Calculated properties

SevenNet-l3i5+D3(BJ) (machine-learned potential) run on MgZnO2 (P-6m2), at 2 GPa finished: volume = 11.2 Å^3/atom
DFT (PBEsol) run on Fe3Ir (Pm-3n) finished: volume = 12.2 Å^3/atom
vdW-DF3-opt1 run on Be2Mg2STe3 (P-4m2) finished: volume = 24.7 Å^3/atom
hybrid DFT (HSE06) run on AlNbO4 (Cmmm) finished: volume = 10.2 Å^3/atom